Simulation summary

compound & case & theory & remark & Lu dopant segregation energy referenced to the mid-film position, negative for favorable segregation [eV per Lu] \\
\hline
free-standing ZrO₂ slab (parent phase: monoclinic P21/c, orientation: (1̄11), cation layers: 6) & clean surfaces, 2 Lu substituting for Zr and 1 O vacancy per 44 Å² cell, dopants in the subsurface (second) cation layer & PBEsol on r2SCAN+rVV10 geometries & the same calculation in r2SCAN+rVV10 missed its lab check; includes a move of the O vacancy to the surface & -0.509 \\